First-principles data

gaseous FeCpI(CO)2 / ωB97M-V//PBE0-D3(BJ) / electronic ground-state spin multiplicity: 1
gaseous P(NMe2)2 / ωB97M-V//PBE0-D3(BJ) / electronic ground-state spin multiplicity: 2
gaseous MoF2, name: molybdenum difluoride / ωB97M-V//ωB97X-D3(BJ) / ground state multiplicity M: 5
gaseous MnH(CO)4⁺, cation of: tetracarbonylhydridomanganese / ωB97M-V//ωB97X-D3(BJ) (remark: a ground state's spin is unsure) / ground state multiplicity M: 4